orthorhombic Na₂Ni₂F₇ in Imma, orthorhombic
functional: PBE+U
theoretical band gap on the k-point mesh, which may exceed the true gap (0 if below 0.1 eV): 1.52 eV

orthorhombic TbEu₂Os in Pnma, orthorhombic
functional: PBE+U
remark: 4f levels left out
theoretical band gap on the k-point mesh, which may exceed the true gap (0 if below 0.1 eV): 0.00 eV

cubic Tb₄V₂C in Fd3̄m, cubic
functional: GGA-PBE
remark: 4f levels left out
theoretical band gap on the k-point mesh, which may exceed the true gap (0 if below 0.1 eV): 0.00 eV

orthorhombic RbFeVF₆ in Imma, orthorhombic
functional: PBE+U
theoretical band gap on the k-point mesh, which may exceed the true gap (0 if below 0.1 eV): 2.21 eV

Sr4Mg3FeF16 in Cm
functional: r²SCAN
theoretical band gap on the k-point mesh, which may exceed the true gap (0 if below 0.1 eV): 0.90 eV

NaMnSbO4 in P4322
functional: PBE+U
theoretical band gap on the k-point mesh, which may exceed the true gap (0 if below 0.1 eV): 1.45 eV

triclinic V₄Pb₄O₁₃ in P1, triclinic
functional: r²SCAN
theoretical band gap on the k-point mesh, which may exceed the true gap (0 if below 0.1 eV): 0.44 eV

orthorhombic LiV₂O₄ in Imma, orthorhombic
functional: PBE+U
theoretical band gap on the k-point mesh, which may exceed the true gap (0 if below 0.1 eV): 0.10 eV

hexagonal LuFe₃Al₂ in P6̄2m, hexagonal
functional: GGA-PBE
theoretical band gap on the k-point mesh, which may exceed the true gap (0 if below 0.1 eV): 0.00 eV

tetragonal GdCo₉Ge₂ in I4₁/amd, tetragonal
functional: PBE+U
theoretical band gap on the k-point mesh, which may exceed the true gap (0 if below 0.1 eV): 0.00 eV

Eu2Pd5Sn4 in Cmce
functional: PBE+U
theoretical band gap on the k-point mesh, which may exceed the true gap (0 if below 0.1 eV): 0.00 eV

monoclinic Sr₃NiSi₂O₈ in C2/c, monoclinic
functional: PBE+U
theoretical band gap on the k-point mesh, which may exceed the true gap (0 if below 0.1 eV): 4.20 eV

rhombohedral Y₄V₃SnO₁₄ in R3̄m, rhombohedral
functional: PBE+U
theoretical band gap on the k-point mesh, which may exceed the true gap (0 if below 0.1 eV): 1.48 eV

orthorhombic CaFeOs₂C₄ in Cmcm, orthorhombic
functional: GGA-PBE
theoretical band gap on the k-point mesh, which may exceed the true gap (0 if below 0.1 eV): 0.00 eV

Rb2TlCr3F12 in R-3m
functional: PBE+U
theoretical band gap on the k-point mesh, which may exceed the true gap (0 if below 0.1 eV): 2.38 eV

tetragonal Nb₅FeRh₁₀C₄ in P4/m, tetragonal
functional: GGA-PBE
theoretical band gap on the k-point mesh, which may exceed the true gap (0 if below 0.1 eV): 0.00 eV